First-principles data

- ZrBaGe2 (100) surface (Pmn2_1), 3.9 Å thick: DFT-LDA conduction band minimum below the vacuum level 2.8 eV
- half-Heusler BiPtLu (F-43m), neutral lutetium vacancy (V_Lu), 24-atom supercell: GGA-PBE near-Fermi-level density of states (DOS, window half-width ≈ 0.4 eV) 0.335 states/eV per atom
- BaNiS2 (P4/nmm): r²SCAN (remark: doubtful: it includes the strain energy of another functional's geometry) heat of formation -1.4 eV atom⁻¹
- ReMo3S8 (Pmm2), sulfur-site bromine (Br_S) (site 1 of 4), x_Br = 12.5%: vdW-DF-cx near-Fermi-level density of states (DOS, window half-width ≈ 0.4 eV) 0.447 states/eV per atom
- Al6P2As3Sb (010) surface (Cm), 12.1 Å thick: r²SCAN calculated E_g^dir 1.833 eV
- Sc2Sb2Se3Te3 (Pm): GGA-PBE directionally averaged hole effective mass (harmonic mean) 0.685 m_e
- FePt2Ni (Pmmm): GGA-PBEsol total magnetic moment per atom 1.0 μB/atom
- rocksalt calcium selenide: GGA-PBEsol one-third of the trace of the high-frequency dielectric tensor 5.842, directionally averaged long-wavelength refractive index 2.417, signed birefringence (n_ε − n_ω) 0.000 [experiment: electronic permittivity 5.1 (rock-salt), refractive index 2.274 (B1, at 589 nm)]
- AlCo2Fe3 (P4/mmm), neutral carbon interstitial (C_i), 24-atom cell, chemical potentials of the pure elements: GGA-PBEsol (remark: doubtful) defect formation energy 1.0 eV
- W2SSe3 (P3m1), neutral selenium vacancy (V_Se) (site 3 of 3), 24-atom supercell: DFT-LDA calculated maximum gap around the Fermi energy 0.470 eV, calculated HOMO-LUMO gap 0.470 eV
- GaInO3 (R3c), gallium-site silicon (Si_Ga), 1/8 substitution: r²SCAN substitution energy E_sub -0.5 eV
- Ni2GeSi (010) surface (Pmc2_1), 16.9 Å thick: GGA-PBE (remark: doubtful: it includes the strain energy of another functional's geometry) E_surf 1.9 J/m²